DFT results

1. orthorhombic LiMn2Te2I (space group Cmc21, orthorhombic): r2SCAN maximum local magnetic moment 4.38 μ_B, magnetization 0.00 T, energy of the lowest non-ferromagnetic order relative to the ferromagnetic state -61 meV per magnetic atom